First-principles data

Crystal; Case; Theory; Remark; Result
amorphous InGaZnO₄ (a-InGaZnO₄); "Zn atom (bonded to 4 O; 3.83 Å from the defect) at an O vacancy (charge 0; the missing O was bonded to 1 In, 1 Ga and 2 Zn; nearest metals Zn at 1.5 Å, Ga at 2.0 Å, Zn at 2.3 Å, In at 2.9 Å and Ga at 3.3 Å)"; DFT-r2SCAN; "such values missed their lab check; a learned potential made the glass"; "nuclear quadrupole coupling constant C_Q of ⁶⁷Zn 20.0 MHz; asymmetry parameter η of the electric field gradient tensor 0.24"
non-crystalline In–Ga–Zn oxide with [In]:[Ga]:[Zn] = 1:1:2; "Zn atom (bonded to 5 O; to 4 O without the defect; 2.05 Å from the defect) at an O vacancy (charge +2; the missing O was bonded to 1 In and 3 Zn; nearest metals Zn at 2.0 Å, Zn at 2.0 Å, Zn at 2.3 Å, In at 2.4 Å and In at 3.3 Å)"; LAK on r2SCAN geometries; "such values missed their lab check; a learned potential made the glass; includes a lasting rearrangement of the glass; the sign means little, as η is near 1"; nuclear quadrupole coupling constant C_Q of ⁶⁷Zn -14.7 MHz
amorphous In-Zn mixed oxide with a molar In-to-Zn ratio of 1:1; Zn atom (bonded to 4 O at 1.92 to 2.12 Å), defect-free, quenched sample 2; LAK on r2SCAN geometries; "such values missed their lab check; a learned potential made the glass"; nuclear quadrupole coupling constant C_Q of ⁶⁷Zn 21.6 MHz
non-crystalline In–Ga–Zn oxide with [In]:[Ga]:[Zn] = 1:3:6; "Zn atom (bonded to 4 O; to 5 O without the defect; 2.55 Å from the defect) at an O vacancy (charge +2; the missing O was bonded to 2 Ga and 2 Zn; nearest metals Zn at 2.4 Å, Ga at 2.4 Å, Zn at 2.5 Å, Ga at 3.0 Å and Zn at 3.1 Å)"; DFT-r2SCAN; "such values missed their lab check; a learned potential made the glass"; "nuclear quadrupole coupling constant C_Q of ⁶⁷Zn 42.8 MHz; asymmetry parameter η of the electric field gradient tensor 0.06"
non-crystalline In–Ga–Zn oxide with [In]:[Ga]:[Zn] = 1:2:1; "Zn atom (bonded to 4 O; 3.73 Å from the defect) at interstitial H (charge +1; as a hydroxyl; nearest metals Zn at 2.4 Å, In at 2.6 Å, In at 2.6 Å, Ga at 2.9 Å and Ga at 3.0 Å)"; HSE06 on r2SCAN geometries; "such values missed their lab check; a learned potential made the glass"; nuclear quadrupole coupling constant C_Q of ⁶⁷Zn -17.3 MHz
non-crystalline In–Ga–Zn oxide with [In]:[Ga]:[Zn] = 2:2:1; Zn atom (bonded to 4 O at 1.91 to 2.02 Å), defect-free, quenched sample 3; HSE06 on r2SCAN geometries; "such values missed their lab check; a learned potential made the glass"; nuclear quadrupole coupling constant C_Q of ⁶⁷Zn 22.2 MHz
amorphous In-Zn mixed oxide with a molar In-to-Zn ratio of 1:2; Zn atom (bonded to 4 O at 1.90 to 2.08 Å), defect-free, quenched sample 2; DFT-r2SCAN; "such values missed their lab check; a learned potential made the glass"; "nuclear quadrupole coupling constant C_Q of ⁶⁷Zn 23.5 MHz; asymmetry parameter η of the electric field gradient tensor 0.64"
amorphous In-Ga-Zn oxide (In:Ga:Zn = 4:1:1); "Zn atom (bonded to 4 O; 2.19 Å from the defect) at interstitial H (charge -1; as a hydroxyl; nearest metals Zn at 2.2 Å, In at 2.4 Å, In at 2.6 Å, Ga at 2.7 Å and Zn at 3.2 Å)"; LAK on r2SCAN geometries; "such values missed their lab check; a learned potential made the glass; the structure isn't a minimum in HSE06; metals trap two of the electrons, and in HSE06 such forms are almost never as stable as charge +1; includes a lasting rearrangement of the glass"; nuclear quadrupole coupling constant C_Q of ⁶⁷Zn 26.9 MHz
non-crystalline In–Ga–Zn oxide with [In]:[Ga]:[Zn] = 1:1:4; "Zn atom (bonded to 4 O; 3.76 Å from the defect) at an O vacancy holding one H (charge +1; as H on metal; the missing O was bonded to 1 Ga and 3 Zn; nearest metals Ga at 1.7 Å, Zn at 1.9 Å, Zn at 2.5 Å, Zn at 2.6 Å and Zn at 3.2 Å)"; DFT-r2SCAN; "such values missed their lab check; a learned potential made the glass; includes a lasting rearrangement of the glass"; "nuclear quadrupole coupling constant C_Q of ⁶⁷Zn 26.3 MHz; asymmetry parameter η of the electric field gradient tensor 0.18"
amorphous In-Zn oxide (In:Zn = 1:3); "Zn atom (bonded to 5 O; 3.68 Å from the defect) at interstitial H (charge -1; as a hydroxyl; nearest metals In at 2.4 Å, Zn at 2.5 Å, Zn at 2.6 Å, Zn at 2.8 Å and Zn at 2.9 Å)"; LAK on r2SCAN geometries; "such values missed their lab check; a learned potential made the glass; it may ionize in a larger cell; metals trap two of the electrons, and in HSE06 such forms are almost never as stable as charge +1; includes a lasting rearrangement of the glass"; nuclear quadrupole coupling constant C_Q of ⁶⁷Zn -14.0 MHz
amorphous In-Zn mixed oxide with a molar In-to-Zn ratio of 1:5; Zn atom (bonded to 4 O at 1.92 to 2.07 Å), defect-free, quenched sample 2; HSE06 on r2SCAN geometries; "such values missed their lab check; a learned potential made the glass"; nuclear quadrupole coupling constant C_Q of ⁶⁷Zn 30.2 MHz
non-crystalline In–Ga–Zn oxide with [In]:[Ga]:[Zn] = 3:1:2; Zn atom (bonded to 4 O at 1.90 to 2.03 Å), defect-free, quenched sample 1; HSE06 on r2SCAN geometries; "such values missed their lab check; a learned potential made the glass"; nuclear quadrupole coupling constant C_Q of ⁶⁷Zn 35.1 MHz
non-crystalline In–Ga–Zn oxide with [In]:[Ga]:[Zn] = 4:2:3; "Zn atom (bonded to 4 O; 3.28 Å from the defect) at an O vacancy holding two H (charge +2; as one H on metal and a hydroxyl; the missing O was bonded to 4 In; nearest metals In at 2.1 Å, In at 2.3 Å, In at 2.6 Å, In at 2.6 Å and In at 3.3 Å)"; LAK on r2SCAN geometries; "such values missed their lab check; a learned potential made the glass"; nuclear quadrupole coupling constant C_Q of ⁶⁷Zn -19.3 MHz
non-crystalline In–Ga–Zn oxide with [In]:[Ga]:[Zn] = 2:1:2; "Zn atom (bonded to 4 O; 3.60 Å from the defect) at interstitial H (charge +1; as a hydroxyl; nearest metals In at 2.5 Å, Zn at 2.7 Å, In at 2.8 Å, Ga at 2.9 Å and In at 3.1 Å)"; DFT-r2SCAN; "such values missed their lab check; a learned potential made the glass"; "nuclear quadrupole coupling constant C_Q of ⁶⁷Zn 16.5 MHz; asymmetry parameter η of the electric field gradient tensor 0.47"
non-crystalline In–Ga–Zn oxide with [In]:[Ga]:[Zn] = 5:1:6; Zn atom (bonded to 4 O at 1.93 to 2.01 Å) (the higher in coupling of 2 such), defect-free, quenched sample 1; r2SCAN with semicore states; "such values missed their lab check; a learned potential made the glass"; nuclear quadrupole coupling constant C_Q of ⁶⁷Zn 27.9 MHz
non-crystalline In–Ga–Zn oxide with [In]:[Ga]:[Zn] = 1:3:2; Zn atom (bonded to 5 O at 2.02 to 2.37 Å), defect-free, quenched sample 5; DFT-r2SCAN; "such values missed their lab check; a learned potential made the glass"; "nuclear quadrupole coupling constant C_Q of ⁶⁷Zn 19.2 MHz; asymmetry parameter η of the electric field gradient tensor 0.47"